Computed values

At the r²SCAN ΔSCF on r²SCAN+rVV10 geometries level, a C atom (in C2H5O; bonded to 2 H, O and C) of the adsorbed product of the step OH* + EtOH → OEt* + H2O on hydroxylated anatase TiO2(001), with 4.7 terminal OH per nm² (coverage 0.78 per nm²) (remark: the real surface's full reconstruction is left out; the product may have lower forms) shows a C 1s core-level binding energy (CLBE, from the surface's pre-adsorption vacuum level, aligned to one measured peak) of 291.70 eV.

At the HSE06 ΔSCF on r²SCAN+rVV10 geometries level, a C atom (in C6H16NSi; bonded to H, N and 2 C; one of 2 alike) of the adsorbed product of the step SiH3* → SiH2* + H* (earlier: SiH3(NiPr2) dissociates at its bond to NiPr2) on clean α-Al2O3(0001) surface (surface coverage 0.73 nm⁻²) (remark: its lab check passed, but had no case like this; the product may have lower forms) shows a C 1s core-level binding energy (CLBE, from the surface's pre-adsorption vacuum level, aligned to one measured peak) of 290.27 eV.